Simulation summary

When vanadium substituting for Si paired with B substituting for Si in 4H-carborundum (P63mc, #186) (4H polytype, charge -1, spin 1/2, on the hexagonal site of Si and the quasi-cubic site of Si, about C1 symmetry, nucleus: Si with 4 C at 1.85 to 1.89 Å, 3.11 Å from the atom with the most spin) is calculated with DD-PBE0 on HSE06 geometries (remark: the isotropic part lacks core polarization), the isotropic ²⁹Si hyperfine coupling a is -36.2 MHz and the axial ²⁹Si hyperfine coupling b (A∥ = a + 2b) is -1.98 MHz.

We ran HSE06 on C on O's site next to interstitial Li in α-quartz SiO2 (P3221) (charge 0, spin 1/2, about C1 symmetry, nucleus: Si with 3 O at 1.61 to 1.63 Å and 1 C at 1.83 Å, 1.83 Å from the atom with the most spin) (remark: the isotropic part lacks core polarization) and found that its isotropic ²⁹Si hyperfine coupling a is 43.4 MHz and its axial ²⁹Si hyperfine coupling b (A∥ = a + 2b) is -1.51 MHz.

We ran PBEsol on HSE06 geometries on a substitutional S impurity paired with a substitutional S impurity in diamond cubic elemental silicon (Fd-3m, #227) (charge +1, spin 1/2, about D3d symmetry, nucleus: Si with 1 S at 2.30 Å and 3 Si at 2.33 to 2.36 Å, with the most spin, mean of 6 alike) (remark: probably depends on the cell's size; sensitive to the k-mesh; the isotropic part lacks core polarization) and found that its isotropic ²⁹Si hyperfine coupling a is -11.9 MHz and its axial ²⁹Si hyperfine coupling b (A∥ = a + 2b) is -4.32 MHz.

We ran DD-PBE0 on HSE06 geometries on an O-on-N antisite defect paired with C substituting for N in Si2N2O (disilicon dinitride oxide) (Cmc21, #36) (charge +1, spin 1/2, about C1 symmetry, nucleus: Si with 1 O at 1.61 Å, 2 N at 1.72 to 1.73 Å and 1 C at 1.81 Å, 1.81 Å from the atom with the most spin) (remark: the isotropic part lacks core polarization) and found that its isotropic ²⁹Si hyperfine coupling a is 33.8 MHz and its axial ²⁹Si hyperfine coupling b (A∥ = a + 2b) is -1.10 MHz.

We ran HSE06 on Bi substituting for Si in beta-trisilicon tetranitride (P63/m, #176) (charge -2, spin 1/2, about Cs symmetry, nucleus: Si with 4 N at 1.71 to 1.74 Å, 5.66 Å from the atom with the most spin, mean of 2 alike) (remark: the isotropic part lacks core polarization) and found that its isotropic ²⁹Si hyperfine coupling a is -3.42 MHz and its axial ²⁹Si hyperfine coupling b (A∥ = a + 2b) is -0.18 MHz.

When an O interstitial defect paired with P substituting for Ge in zinc blende SiGe (an ordered alloy, charge 0, spin 1/2, about Cs symmetry, nucleus: Si with 4 Ge at 2.40 to 2.41 Å, 5.94 Å from the atom with the most spin, mean of 2 alike) is calculated with PBEsol on HSE06 geometries (remark: this charge is never the stable one; probably depends on the cell's size; sensitive to the k-mesh; the isotropic part lacks core polarization), the isotropic ²⁹Si hyperfine coupling a is -15.6 MHz and the axial ²⁹Si hyperfine coupling b (A∥ = a + 2b) is -0.69 MHz.